Simulation summary

## a Si dangling bond (backed by two Si and one O) with added H near the interface of La-doped HfO2/SiO2 on Si(001), 0.5 Å into the Si from interface 1, the upper (001) face of Si against SiO2
DFT-HSE06 results
remark: one site in one model; a lower structure may be missing; this method missed its lab check
binding energy E_b (> 0 if bound) with respect to the H interstitial 6.5 Å deep in Si, for E_F at the Si VBM: 1.99 eV
E_b (relative to H_i at 6.5 Å depth in Si, E_F = E_V + E_g/2 of Si, positive if bound): 2.77 eV
E_bind w.r.t. interstitial H lying 6.5 Å into the Si (ε_F = E_CBM of Si, positive if exothermic): 2.59 eV